According to r2SCAN, a Ga atom (neighbours O at 1.85, 1.93, 1.93, 1.96 and 2.09 Å; nearest metal Zn at 3.04 Å; 2.68 Å from the defect) at interstitial H (charge +1; as a hydroxyl; nearest metals In at 2.5 Å, Ga at 2.6 Å, Ga at 2.7 Å, Zn at 2.7 Å and In at 3.0 Å) in amorphous InGaZnO4 (a-InGaZnO4) (remark: not checked against measurements; a learned potential made the glass; without the cell's charged background, about 0.2 eV higher per unit of positive charge; with the core hole its sign may differ) has an initial-state contribution to the Ga 1s binding energy shift from the average over Ga atoms in the defect-free film of -0.09 eV and a ΔEB(Ga 1s, initial state) with respect to the same site in the defect-free cell of 0.59 eV.